Simulation summary

Within r2SCAN+rVV10, CsSmSiS4 (P212121) (remark: 4f moments left out) is found to have a total magnetic moment per atom of 0.00 μB/atom.

Within DFT-r2SCAN, orthorhombic CoIn12V3O28 (No. 44) (remark: the magnetic order is undecided) is found to have a total magnetic moment per atom of 0.05 μB/atom.

Within r2SCAN+rVV10, triclinic (H3O)4HfOsF12 (No. 2) (remark: the magnetic order is undecided) is found to have a total magnetic moment per atom of 0.07 μB/atom.

Within DFT-r2SCAN, orthorhombic SrCuIn4 (No. 63) is found to have a total magnetic moment per atom of 0.00 μB/atom.

Tb2RuGe2 (C2/m) was studied in DFT-r2SCAN (remark: 4f moments left out), where its total magnetic moment per atom equals 0.00 μB/atom.

KLiBi2S4 (Cmcm) was studied in r2SCAN+rVV10, where its total magnetic moment per atom equals 0.00 μB/atom.

Ca4Bi6O13 (Amm2) was studied in DFT-r2SCAN, where its total magnetic moment per atom equals 0.00 μB/atom.

tetragonal NbRh3Al2 (No. 123) was studied in DFT-r2SCAN, where its total magnetic moment per atom equals 0.00 μB/atom.

rhombohedral RbPt2Se3 (No. 166) was studied in r2SCAN+rVV10, where its total magnetic moment per atom equals 0.00 μB/atom.

orthorhombic CaLa2B2N4 (No. 71) was studied in r2SCAN+rVV10, where its total magnetic moment per atom equals 0.00 μB/atom.

CuAsTe (Pnma) was studied in r2SCANh, where its total magnetic moment per atom equals 0.00 μB/atom.

orthorhombic Hg3Te2S (No. 44) was studied in r2SCAN+rVV10, where its total magnetic moment per atom equals 0.00 μB/atom.